Calculated properties

Q: What does HSE06+D3(BJ) give for monoclinic TaS5 (space group P21/m, No. 11)?
A: The DOS within ~0.4 eV of E_F is 0.204 states/eV per atom.

Task: estimate the optB88-vdW result for an Ag_Pt center in hexagonal Pt3In2 (space group P63/mmc, No. 194) (1 out of 24).
Answer: DOS within ~0.4 eV of E_F 0.232 states/eV per atom

Q: What does hybrid DFT (HSE06) give for Sr9LaPd4In2 (space group C2/m) (far pair)?
A: The DOS within ~0.4 eV of E_F is 0.483 states/eV per atom.

Task: estimate the TM result for rhombohedral PdAuBi6 (space group R-3, No. 148).
Answer: DOS within ~0.4 eV of E_F 0.502 states/eV per atom

Q: What does DFT (r2SCAN) give for Mg3Ag4Al (space group I4/mmm)?
A: The DOS within ~0.4 eV of E_F is 0.222 states/eV per atom.

Q: What does r2SCAN+D3(BJ)-ATM give for a neutral C_i center in monoclinic Hf3Zr4N7 (space group C2/m, No. 12) (supercell of 42 atoms)?
A: The DOS within ~0.4 eV of E_F is 0.285 states/eV per atom.

Task: estimate the DFT (LDA) result for a neutral B_i center in tetragonal HfZr4TiSi4 (space group P4/m, No. 83) (supercell of 30 atoms).
Answer: DOS within ~0.4 eV of E_F 0.675 states/eV per atom

Task: estimate the r2SCAN+rVV10 result for tetragonal CrNi6Sb (space group P4/mmm, No. 123) (remark: doubtful: the run may have ended in a false, metastable or unconverged electronic or spin state).
Answer: DOS within ~0.4 eV of E_F 0.932 states/eV per atom and spin polarization near E_F 14.30 %

Q: What does MS-PBEl give for trigonal Zr3TiVGe3 (space group P-31m, No. 162)?
A: The DOS within ~0.4 eV of E_F is 0.547 states/eV per atom.

Q: What does DFT (r2SCAN) give for a neutral Zr_Zn center in tetragonal Zr3PdZn2 (space group P4/mmm, No. 123) (supercell of 24 atoms)?
A: The DOS within ~0.4 eV of E_F is 0.796 states/eV per atom.

Q: What does DFT (r2SCAN) give for a neutral Yb-on-Pd antisite (site 1 of 3) in Yb3Pd4 (space group R-3) (28-atom cell)?
A: The DOS within ~0.4 eV of E_F is 0.331 states/eV per atom.

Q: What does DFT (r2SCAN) give for orthorhombic CaLaGaSi (space group Amm2, No. 38)?
A: The DOS within ~0.4 eV of E_F is 0.453 states/eV per atom.